Calculated properties

## Ag₄AuRu₃S₈O₃₂ in C2/m
DFT-r2SCAN results
crystallographic density Dx: 4.51 g cm⁻³
ΔE vs. competing phases: 28 meV/atom
cohesion energy: 4.18 eV per atom

## Ir2SnSb in Pmmn
DFT-r2SCAN results
crystallographic density Dx: 13.34 g cm⁻³
cohesion energy: 5.28 eV per atom
DOS at the Fermi level: 0.397 per eV per atom

## ordered K₀.₅Na₀.₅TlTe₂ in P4/mcc
r2SCAN+rVV10 results
compression modulus: 23 GPa

## ordered Mg₀.₅Hg₀.₅Zr₈C₄Te₃ in P6̄
DFT-r2SCAN results
heat of formation: -0.93 eV per atom

## Zn₄KP₃ in Cmcm, (041) surface plane
DFT-r2SCAN results
γ_surf: 0.44 J/m^2

## CuAlTeS in I212121
DFT-HSE06 results
p-type Fermi surface complexity factor calculated with the HSE06 hybrid functional: 0.9
smallest principal hole effective mass (HSE06): 0.39 m_e
maximum effective mass of holes over all directions with the HSE06 hybrid functional: 1.10 m_e
smallest HSE06 direct gap between the top two valence bands near the band edge: 0.18 eV
assured p-type complexity factor at the HSE06 level: 0.9
assured DOS mass md* for holes from HSE06: 0.50 m_e

## alpha′-gallium sesquisulfide in Cc, (010) surface plane
DFT-r2SCAN results
IP: 6.16 eV

## Ni19FeO20 in P-1
r2SCAN+U results
heat of formation: -1.24 eV per atom